DFT results

Rb6ICl5 (P-62m) by DFT (r2SCAN) → maximum phonon frequency at Γ (simulation cell) 134.9 1/cm, alloy formation enthalpy from the P63/mmc parent compounds RbI and RbCl 14.96 meV per atom
BaAgO₄ (P1̄) by hybrid DFT (HSE06) → maximum phonon frequency at Γ (simulation cell) 1277 1/cm
ScGaO₃ (Pcca) by MACE-MPA-0+D3(BJ) (machine-learned potential) → ΔHf -2.85 eV/atom
Si₃GeC₄ (P4̄3m) by PET-OMAD-S+D3(BJ) (machine-learned potential) → alloy formation enthalpy from the F4̄3m parent compounds SiC and GeC 10.96 meV per atom
AgCuZnGeTe4 (I-4), +0.75% biaxial strain in the (001) plane by DFT (PBEsol) → DOS near EF (about ±0.2 eV) 0.124 states/eV per atom, ΔE vs. the undeformed cell 0.526 meV per atom, average in-plane normal stress (+ tensile, − compressive) 0.388 GPa
PtTe2 (P-3m1), +1% uniaxial strain along [11-20] by DFT (r2SCAN) → DOS near EF (about ±0.2 eV) 0.381 states/eV per atom, average Fermi velocity 5.106 10⁵ m/s, ΔE vs. the undeformed cell 0.891 meV per atom, tension-positive uniaxial stress 1.075 GPa
LuGaO3 (R32) by DFT (r2SCAN) → orientationally averaged effective hole mass (harmonic average) 2.054 m0
KLuSe2 (P-3m1), +2% biaxial strain in the (10-10) plane by DFT (PBEsol) → computed direct gap Eg,dir 2.136 eV
VNbCSn (P6̄m2) by MS-B86bl → ΔHf -0.44 eV/atom
MoCu (Amm2) by r²SCAN-L → DOS near EF (about ±0.2 eV) 0.623 states/eV per atom
ZrW3O8 (P1) by PET-MAD-S 1.6 (machine-learned potential) → modulus of rigidity (Hill average) 115.1 GPa, polycrystalline Young's modulus (Hill) 296.3 GPa, maximum phonon frequency at Γ (simulation cell) 732.2 1/cm, Poisson's ratio (Voigt–Reuss–Hill average) 0.287, longitudinal sound speed in the polycrystalline material 6.180 km/s, S-wave velocity of the polycrystalline material 3.376 km/s
Mo2TiSi3 (Amm2), -1.5% uniaxial strain along [010] by DFT (PBEsol) → computed electronic band gap 0.00 eV